We ran MACE-MPA-0+D3(BJ) (machine-learned potential) on Cd2 Pb2 S3 Se1 (R3m, rhombohedral) and found that its ΔE<sub>f</sub> is -0.61 eV per atom.